Simulation summary

When SnSe2 (I-42d) (-4.5% uniaxial strain along [110]) is calculated with PBEsol (remark: doubtful: it relaxed to a cell whose proportions differ from the given one's by over 8%), the energy relative to the unstrained cell is 2.967 meV/atom and the uniaxial stress, positive in tension is -0.839 GPa.